amorphous SiO2 with 4.1 OH per nm², reaction O-H* + InMe3 → O-InMe2* + CH4 (first ligand exchange), 1.45 nm² cell; HSE06-D3(BJ)//r2SCAN+rVV10 (remark: one patch of a glass that a learned potential made); calculated energy gap of the unreacted thin slab including surface states 7.32 eV; highest occupied level of the slab relative to the vacuum level before the reaction -9.09 eV; E_LUMO of the slab vs. vacuum (before the step) -1.78 eV; calculated thin-slab E_g at the TS including surface states 5.42 eV; calculated thin-slab E_g including surface states after reaction and desorption of any gaseous byproduct 5.97 eV; top of the slab's occupied states referenced to vacuum after the step once any gaseous product has left -7.49 eV